Mo(110)/a-SiO2/Mo(110) stack with 1.8 extra O atoms per nm², O atom (bonded to 1 Si at 1.66 Å and 3 Mo at 2.20 to 2.33 Å; 3.7 Å from the defect's centre; 1.7 Å into the amorphous SiO2 from the electrode's outer plane) at interstitial C (0.3 Å outside the electrode's outer plane) in a stack by LAK ΔSCF on r²SCAN geometries (remark: atoms' shifts narrowly missed their lab check; one small model of the interface; the stack has a lower, rebuilt form; the shift's zero is unsure by a few tenths of an eV) -> ΔBE(O 1s) vs. the defect-free a-SiO2 average at 3–5.5 Å from the metal -0.73 eV
a-In–Ga–Zn–O with cation ratio In:Ga:Zn = 2:1:3, O atom (bonded to 2 In and 1 Ga; 3.70 Å from the defect) at interstitial H (charge -1; as H on metal; nearest metals In at 1.8 Å, Zn at 2.4 Å, Zn at 2.5 Å, In at 2.8 Å and Zn at 3.0 Å) by LAK on r²SCAN geometries (remark: such values missed their lab check; a learned potential made the glass; usually not the lowest form at this charge; the sign means little, as η is near 1) -> ¹⁷O quadrupolar coupling constant C_Q 4.87 MHz
CH2CCH2 on the Ni-terminated (100) surface of δ-Ni2Si (axes b < a < c) bearing 1.9 Cl atoms per nm², 1.05 nm² surface supercell by optB88-vdW//rev-vdW-DF2 (remark: the same calculation in rev-vdW-DF2 missed its lab check on clean surfaces; the layer rearranges into a higher form than its reference, and a lower one may exist) -> ΔE_ads (negative for stable adsorption) -1.39 eV, change in adsorption energy relative to the clean surface (positive = weaker binding) 0.24 eV
splitting of CH3C(CH3)NCCH2* into CH3CCH3* and CH2CN* on the (010) face of NiSi terminated by nickel and silicon (b the shortest axis, c the longest) by harmonic transition-state theory on r²SCAN+rVV10//rev-vdW-DF2 (remark: the same calculation in rev-vdW-DF2 missed its lab check on barriers) -> log10 k_fwd (s⁻¹) at 200 °C 0.7, log10 k_fwd (s⁻¹) at 300 °C 3.0, log10 k_fwd (s⁻¹) at 400 °C 4.6, 300 °C reverse rate constant per site at unit coverages, log10(k/s⁻¹) 0.0
non-crystalline In-Ga oxide of metal composition In:Ga = 1:2, Ga atom (with a share of the trapped electrons; neighbours O at 1.91, 1.98, 2.08 and 2.10 Å; nearest metal In at 2.75 Å; 1.63 Å from the defect) at an O vacancy holding one H (charge -1; as H on metal; the missing O was bonded to 1 In and 2 Ga; nearest metals Ga at 1.6 Å, In at 1.7 Å, Ga at 2.1 Å, Ga at 3.2 Å and Ga at 3.8 Å) by r²SCAN ΔSCF (remark: not checked against measurements; a learned potential made the glass; metals trap two of the electrons, and in HSE06 such forms are almost never as stable as charge +1; without the cell's charged background, about 0.2 eV higher per unit of positive charge) -> Ga 2p XPS binding energy shift vs. the mean over Ga atoms in the defect-free film -0.29 eV
OC(O)CC(O)O* dissociation into CC(O)O* and CO2* on Pt(111) by rev-vdW-DF2 (remark: not checked against measurements) -> reaction energy for separately adsorbed reactants and products -0.87 eV
non-crystalline In-Zn oxide of metal composition In:Zn = 1:3, O atom (bonded to 4 Zn at 1.92 to 2.02 Å), pristine, quenched model 6 by HSE06 on r²SCAN geometries (remark: such values missed their lab check; a learned potential made the glass; the sign means little, as η is near 1) -> ¹⁷O quadrupolar coupling constant C_Q -2.82 MHz
TiAlN2 (space group I41/amd), interstitial I, another low site, I takes a site of N and pushes that atom out, I next to 3 Al and 3 Ti and 11 N, host N displaced off the lattice sites, 0.10 Å from the nearest ideal N site by r2SCAN meta-GGA -> shortest I-Al interatomic distance 2.39 Å, shortest I-Ti interatomic distance 2.41 Å, shortest I-N interatomic distance 2.77 Å